Simulation summary

Compound, Space group, System, Method, Work function φ [eV]
Nb₆Cr₇ intermetallic, "R3̄m, no. 166", "(101̄1) surface, 8.3 Å film", HSE06, 3.87